Relaxed structures from a DFT study of CHF3 adsorbed on bare rutile SnO2(110)

They can include metastable forms and reference structures, such as a clean host or a free molecule. Learned potentials proposed many of the starting structures, and made any amorphous part.

A slab (CF3HO96Sn48), relaxed in r2SCAN+rVV10 with the first 72 atoms held:
149
Lattice="11.7086 0 0 4.0184 10.9974 0 0 0 30" pbc="T T F"
O 7.163 0.916 5
O 9.784 2.749 5
O 12.405 4.582 5
O 3.318 6.415 5
O 5.939 8.248 5
O 8.56 10.081 5
Sn 5.852 0 6.164
Sn 8.473 1.833 6.164
Sn 11.095 3.666 6.164
Sn 13.716 5.498 6.164
Sn 4.628 7.331 6.164
Sn 7.25 9.164 6.164
O 9.682 0.104 6.285
O 4.644 1.728 6.286
O 12.303 1.937 6.285
O 7.265 3.561 6.286
O 3.216 3.77 6.285
O 9.886 5.394 6.286
O 5.837 5.603 6.285
O 12.507 7.226 6.286
O 8.458 7.436 6.285
O 3.42 9.059 6.286
O 11.079 9.269 6.285
O 6.041 10.892 6.286
Sn 11.706 0 6.57
Sn 2.619 1.833 6.57
Sn 5.24 3.666 6.57
Sn 7.861 5.498 6.57
Sn 10.482 7.331 6.57
Sn 13.104 9.164 6.57
O 7.163 0.916 7.616
O 9.784 2.749 7.616
O 12.405 4.582 7.616
O 3.318 6.415 7.616
O 5.939 8.248 7.616
O 8.56 10.08 7.616
O 11.706 0 8.556
O 2.619 1.833 8.556
O 5.24 3.666 8.556
O 7.861 5.499 8.556
O 10.482 7.332 8.556
O 13.103 9.165 8.556
Sn 7.163 0.916 9.634
Sn 9.784 2.749 9.634
Sn 12.405 4.582 9.634
Sn 3.317 6.415 9.634
Sn 5.939 8.248 9.634
Sn 8.56 10.081 9.634
O 9.226 0.756 9.745
O 5.099 1.077 9.744
O 11.848 2.589 9.745
O 7.72 2.91 9.744
O 2.76 4.421 9.745
O 10.341 4.743 9.744
O 5.381 6.254 9.745
O 12.962 6.576 9.744
O 8.002 8.087 9.745
O 3.875 8.409 9.744
O 10.623 9.92 9.745
O 6.496 10.242 9.744
Sn 1.308 0.916 9.898
Sn 3.929 2.749 9.898
Sn 6.551 4.582 9.898
Sn 9.172 6.415 9.898
Sn 11.793 8.248 9.898
Sn 14.414 10.081 9.898
O 11.706 0 11.166
O 2.619 1.833 11.166
O 5.24 3.666 11.166
O 7.861 5.498 11.166
O 10.482 7.331 11.166
O 13.104 9.164 11.166
O 7.156 0.917 11.719
O 9.783 2.751 11.717
O 12.404 4.584 11.718
O 3.317 6.419 11.718
O 5.941 8.256 11.721
O 8.555 10.083 11.723
Sn 8.47 1.833 12.982
Sn 11.093 3.668 12.985
Sn 13.715 5.502 12.985
Sn 4.629 7.334 12.985
Sn 7.25 9.167 13.004
Sn 9.866 10.996 12.995
O 9.64 0.162 13.131
O 4.681 1.675 13.148
O 12.262 1.996 13.137
O 7.302 3.505 13.142
O 3.175 3.83 13.133
O 9.925 5.338 13.141
O 5.797 5.66 13.136
O 12.547 7.172 13.142
O 8.418 7.492 13.143
O 3.457 9.005 13.143
O 11.04 9.325 13.139
Sn 11.702 0.001 13.242
Sn 2.618 1.838 13.243
Sn 7.86 5.499 13.25
O 6.077 10.841 13.153
Sn 5.239 3.669 13.251
Sn 10.482 7.333 13.25
Sn 13.102 9.167 13.252
O 7.171 0.914 14.327
O 9.784 2.747 14.328
O 12.406 4.582 14.329
O 3.319 6.41 14.33
O 5.931 8.24 14.329
O 8.568 10.081 14.342
O 11.678 0.018 15.258
O 2.604 1.869 15.261
O 5.229 3.68 15.27
O 7.861 5.489 15.267
O 10.491 7.327 15.267
O 13.102 9.174 15.272
Sn 7.166 0.914 16.309
Sn 9.779 2.755 16.31
Sn 12.4 4.59 16.311
Sn 3.319 6.41 16.314
Sn 5.937 8.25 16.317
Sn 8.56 10.081 16.343
O 6.522 10.196 16.513
O 9.194 0.817 16.619
O 5.142 1.031 16.565
O 11.807 2.65 16.607
O 7.756 2.854 16.596
O 2.714 4.471 16.624
O 10.377 4.69 16.6
O 5.34 6.311 16.612
O 13.004 6.524 16.598
O 7.959 8.137 16.551
O 3.911 8.352 16.592
O 10.59 9.982 16.606
Sn 1.3 0.921 16.659
Sn 3.931 2.744 16.718
Sn 6.547 4.582 16.721
Sn 9.165 6.422 16.712
Sn 11.792 8.254 16.719
Sn 14.417 10.08 16.727
O 2.635 1.766 17.873
O 5.237 3.658 17.888
O 7.86 5.5 17.883
O 10.476 7.337 17.881
O 13.108 9.162 17.891
O 4.059 10.979 17.875
F 8.331 10.047 18.766
F 6.493 8.887 19.085
H 6.551 10.915 19.202
C 7.117 10.019 19.458
F 7.422 9.93 20.731

A slab (CF3HO96Sn48), relaxed in r2SCAN+rVV10 with the first 72 atoms held:
149
Lattice="11.7086 0 0 4.0184 10.9974 0 0 0 30" pbc="T T F"
O 7.163 0.916 5
O 9.784 2.749 5
O 12.405 4.582 5
O 3.318 6.415 5
O 5.939 8.248 5
O 8.56 10.081 5
Sn 5.852 0 6.164
Sn 8.473 1.833 6.164
Sn 11.095 3.666 6.164
Sn 13.716 5.498 6.164
Sn 4.628 7.331 6.164
Sn 7.25 9.164 6.164
O 9.682 0.104 6.285
O 4.644 1.728 6.286
O 12.303 1.937 6.285
O 7.265 3.561 6.286
O 3.216 3.77 6.285
O 9.886 5.394 6.286
O 5.837 5.603 6.285
O 12.507 7.226 6.286
O 8.458 7.436 6.285
O 3.42 9.059 6.286
O 11.079 9.269 6.285
O 6.041 10.892 6.286
Sn 11.706 0 6.57
Sn 2.619 1.833 6.57
Sn 5.24 3.666 6.57
Sn 7.861 5.498 6.57
Sn 10.482 7.331 6.57
Sn 13.104 9.164 6.57
O 7.163 0.916 7.616
O 9.784 2.749 7.616
O 12.405 4.582 7.616
O 3.318 6.415 7.616
O 5.939 8.248 7.616
O 8.56 10.08 7.616
O 11.706 0 8.556
O 2.619 1.833 8.556
O 5.24 3.666 8.556
O 7.861 5.499 8.556
O 10.482 7.332 8.556
O 13.103 9.165 8.556
Sn 7.163 0.916 9.634
Sn 9.784 2.749 9.634
Sn 12.405 4.582 9.634
Sn 3.317 6.415 9.634
Sn 5.939 8.248 9.634
Sn 8.56 10.081 9.634
O 9.226 0.756 9.745
O 5.099 1.077 9.744
O 11.848 2.589 9.745
O 7.72 2.91 9.744
O 2.76 4.421 9.745
O 10.341 4.743 9.744
O 5.381 6.254 9.745
O 12.962 6.576 9.744
O 8.002 8.087 9.745
O 3.875 8.409 9.744
O 10.623 9.92 9.745
O 6.496 10.242 9.744
Sn 1.308 0.916 9.898
Sn 3.929 2.749 9.898
Sn 6.551 4.582 9.898
Sn 9.172 6.415 9.898
Sn 11.793 8.248 9.898
Sn 14.414 10.081 9.898
O 11.706 0 11.166
O 2.619 1.833 11.166
O 5.24 3.666 11.166
O 7.861 5.498 11.166
O 10.482 7.331 11.166
O 13.104 9.164 11.166
O 7.165 0.923 11.719
O 9.783 2.754 11.723
O 12.397 4.583 11.721
O 3.314 6.417 11.718
O 5.937 8.249 11.718
O 8.558 10.082 11.717
Sn 5.853 0.002 12.981
Sn 8.476 1.836 12.995
Sn 11.091 3.665 13.004
Sn 13.713 5.498 12.985
Sn 4.625 7.332 12.985
Sn 7.248 9.166 12.985
O 9.642 0.16 13.14
O 4.684 1.673 13.142
O 12.264 1.993 13.142
O 7.302 3.508 13.148
O 3.176 3.827 13.136
O 5.795 5.661 13.133
O 12.546 7.173 13.143
O 8.417 7.494 13.137
O 3.457 9.003 13.143
O 11.039 9.327 13.131
O 6.08 10.837 13.141
O 9.921 5.341 13.154
Sn 7.857 5.501 13.243
Sn 10.483 7.336 13.242
Sn 11.705 0.001 13.251
Sn 2.619 1.834 13.25
Sn 5.238 3.668 13.251
Sn 13.102 9.166 13.252
O 7.161 0.907 14.326
O 9.782 2.741 14.343
O 12.415 4.586 14.329
O 3.322 6.412 14.33
O 5.939 8.246 14.329
O 8.562 10.079 14.328
O 2.628 1.83 15.267
O 5.229 3.681 15.27
O 7.833 5.525 15.261
O 10.475 7.363 15.258
O 13.095 9.169 15.272
O 4.018 10.988 15.268
Sn 7.163 0.912 16.309
Sn 9.784 2.748 16.345
Sn 12.404 4.583 16.317
Sn 3.322 6.411 16.314
Sn 5.933 8.255 16.311
Sn 8.556 10.086 16.311
O 10.375 4.702 16.517
O 9.18 0.807 16.604
O 5.139 1.024 16.595
O 11.817 2.646 16.553
O 7.748 2.853 16.562
O 2.722 4.479 16.612
O 5.351 6.315 16.625
O 13.003 6.522 16.592
O 7.959 8.145 16.608
O 3.91 8.351 16.598
O 10.578 9.972 16.619
O 6.533 10.189 16.6
Sn 1.305 0.924 16.712
Sn 3.931 2.752 16.721
Sn 6.556 4.578 16.717
Sn 9.171 6.424 16.66
Sn 11.793 8.244 16.727
Sn 14.409 10.083 16.719
O 11.703 0.007 17.881
O 2.619 1.833 17.883
O 5.248 3.665 17.888
O 7.918 5.459 17.874
O 10.485 7.287 17.875
O 13.105 9.158 17.891
F 9.876 2.924 18.755
F 11.581 4.262 19.112
H 9.648 4.89 19.201
C 10.301 4.056 19.464
F 10.26 3.728 20.733
